Ti2TaSi6 in #21
functional: r²SCAN
density of states at the Fermi energy including spin-orbit interaction: 0.27 per eV per atom
cohesive energy Ec including the spin-orbit interaction: 5.48 eV/atom

Ti5ZnBi3 in #193
functional: r²SCAN
density of states at the Fermi energy including spin-orbit interaction: 0.51 per eV per atom